Computed values

r2SCAN meta-GGA gives an In atom (neighbours O at 2.13, 2.17, 2.21, 2.22, 2.23 and 2.25 Å; nearest metal Zn at 3.07 Å; 2.38 Å from the defect) at interstitial H (charge +1; as a hydroxyl; nearest metals In at 2.4 Å, In at 2.6 Å, In at 2.7 Å, Zn at 2.7 Å and In at 3.1 Å) in amorphous 4:1:1 indium-gallium-zinc oxide (remark: such values missed their lab check, which had only other elements; a learned potential made the glass) a ¹¹⁵In quadrupolar coupling constant C_Q of 192 MHz and an asymmetry ηQ of the quadrupole coupling tensor of 0.65.
ωB97X-D3(BJ) predicts that gaseous Ir(OH)3⁺ (doublet, cation of: trihydroxoiridium) has a shortest Ir–O bond length (central atom to ligand) of 1.792 Å, a longest Ir–O distance from the central atom to a ligand of 1.807 Å, a smallest angle between two Ir–O bonds at the same Ir atom of 116 ° and a maximum O-Ir-O angle of 122 °.
BEEF-vdW on rescaled rev-vdW-DF2 geometries gives Hf-doped stepped Mo(321) (one substitutional dopant in the top plane) (remark: the same calculation in rev-vdW-DF2 missed its lab check on pure metals) an E_sub (Hf replacing Mo, solid Hf and Mo as references) of -0.86 eV and a seg. energy (ref. like site at depth 4.0 Å, negative favors this site) of -0.44 eV.
r2SCAN meta-GGA predicts that the O–O complex (O_i–O_i) in β-Ga2O3 (charge -2, atom: Ga with 5 O at 1.86 to 1.97 Å, 1.9 Å from the defect) has a ground-state Bader charge of Ga of 1.95 e and a defect-induced change in the Bader charge on gallium of 0.04 e.
r2SCAN+rVV10 predicts that 1,2,4-triazole adsorbed on TiN(111), with a full layer of O in the places of the next N (coverage 1.08 per nm², intact) (remark: an idealized termination; a bond of the surface opens) has a shortest adsorbate–surface N–Ti distance of 2.11 Å, a largest adsorption-induced change in C-N bond length of -0.016 Å, a largest adsorption-induced change in C-H bond length of 0.007 Å and a largest adsorption-induced change in N-N bond length of 0.004 Å.
LAK + Boltzmann transport with a constant mean free path predicts that Ru2P [Pnma] (r2SCAN structure, axes b < a < c) (remark: not checked against measurements) has a three-axis average of the transverse orbital MR at a field-mean free path product of 100 T nm of 2.9 %, a three-axis average of the transverse orbital MR at a field-mean free path product of 1000 T nm of 71 %, a longitudinal orbital MR (three-axis average, field × mean free path = 100 T nm) of 1.4 % and a longitudinal orbital MR (three-axis average, field × mean free path = 1000 T nm) of 19 %.
HSE06-D3(BJ)//r2SCAN+rVV10 with a ωB97M-V cluster correction gives the reaction SiH2Cl2(g) → SiH2Cl* + Cl* (dissociative adsorption) at the two atoms of one dimer (bare Si and bare Si) on H-covered silicon (001) surface with 2×1 periodicity, apart from the reaction site, containing one Ge atom in the nearest like top-layer site not bonded to the reaction site (2.36 nm² cell) (remark: not checked against measurements) a precursor-state adsorption energy before reaction (negative = bound) of -0.53 eV and a product energy referenced to the separated reactants of -2.41 eV.
HSE06 on r2SCAN geometries predicts that GaAs (F-43m) with Mg on 3.7% of the Ga sites (8.1×10²⁰ cm⁻³) (periodic array of neutral dopants, at the undoped r2SCAN lattice, no spin-orbit coupling) (remark: not checked against measurements) has a carrier group velocity at the Fermi surface divided by that of the pristine host band, corrected for the array's zone folding of 0.96, a Fermi-surface spectral weight of the unfolded band of 94 %, a Mg-projected weight of the band at EF of 0.8 % and a fraction of the band on the replaced host atom prior to doping, at the Fermi surface of 1.0 %.
DFT (PBEsol) gives a 4-atom titanium nucleus on the clean TiC(100) surface (lowest form found, unreacted with the surface) (remark: the same calculation in r2SCAN+rVV10 missed its lab check; rests on an intact structure that is metastable against reacting with the surface) a cluster binding energy per atom vs. separated adatoms on the surface (positive = bound) of 0.55 eV, an E_(N−1) + E1 − EN (adsorbed clusters and isolated adatom) of 0.66 eV, a formation energy per metal atom (reference: bulk metal) of 0.73 eV, an Eb = (E_slab + n E_atom − E_cluster/slab)/n of 5.10 eV and an energy to split into supported clusters of 2 and 2 atoms of 1.10 eV.
r2SCAN+rVV10 gives one Xe atom in a-Si4O5N2 (at one cell's bottleneck, in a ring of 8 Si, 3 N and 5 O atoms, centred 1.74 Å from the nearest atom of the undisturbed glass, closest contact Xe to O 2.68 Å) (remark: not checked against measurements; a learned potential made the glass) an Ea for permeation (highest transition state on the easiest route through the glass vs. the free gas) of 2.74 eV, an energy barrier for diffusion along the easiest path through the glass (highest point minus lowest-energy site) of 2.36 eV and a ZPE correction to the permeation barrier of 0.01 eV.
r2SCAN on r2SCAN+rVV10 geometries predicts that substitutional Er on the Al site at the 180° domain wall lying in the (10-10) plane of wurtzite AlN (the zigzag inversion boundary IDB*, charge 0, one defect per 93 Å² of wall) (remark: not checked against measurements) has a defect-to-DW binding energy (positive means attraction) of 0.030 eV and a magnitude of ΔE between the domains on either side of the wall of 0.000 eV.
PBEsol ΔSCF on r2SCAN+rVV10 geometries gives a surface Al atom (bonded to 6 Ru and Al, and to O of the adsorbate; 0.1 Å above the adsorbate-free surface's top heavy atom; one of 2 alike) beside intact adsorbed Si(OEt)4 on RuAl(110) (clean surface) (coverage 1.00 per nm²) (remark: its lab check passed, but had no case like this; at best metastable, as a reacted form is lower) an Al 2p3/2 BE shift from the substrate signal of 0.56 eV.
rev-vdW-DF2 gives monatomic oxygen adsorbed on the (100) facet of CoSi terminated by both Co and Si after adsorption of 13.7 silicon atoms per square nanometer (1.17 nm² cell) (remark: this method missed its lab check on clean surfaces) a formation energy relative to H2O(g) and H2(g) of -1.50 eV and an E_ads − E_ads(clean surface), positive if weaker of -1.05 eV.
ωB97M-V//ωB97X-D3(BJ) gives MoOBr3⁻(g) → MoOBr2⁻(g) + Br(g) (remark: not checked against measurements) a 0 K dissociation energy of 3.61 eV.
r2SCAN with HSE06 band edges predicts that substitutional I on the As site (IAs) in zinc-blende AlAs [F-43m] (in the growth that favours it most, with chemical potentials relative to the elements of -1.06 eV for I and -1.25 eV for As) (remark: not converged with the cell's size; not checked against measurements) has an E_f(q = +2, EF = E_VBM) of -0.33 eV, an E_f(q = +1, EF = E_VBM) of 1.31 eV, an E_f(q = 0, EF = E_VBM) of 3.13 eV and a defect formation energy with EF halfway between the VBM and CBM of 1.76 eV.
DFT-LDA predicts that Pca2_1 ZrO2:Nb with 12.5% Nb and 3.12% charge-compensating vacancies, both on the cation sublattice (stress-free, one quasi-random Zr27Nb4O64 cell, single domain, axis 1 the long one and 3 along the polarization as counted from fluorite) (remark: not checked against measurements) has a d33 of -3.4 pm/V, a d31 of -1.9 pm/V, a d32 of -2.9 pm/V, a d15 of -2.5 pm/V, a d24 of 8.1 pm/V and a substrate-clamped piezoelectric response d33,f along c of -5.05 pm/V.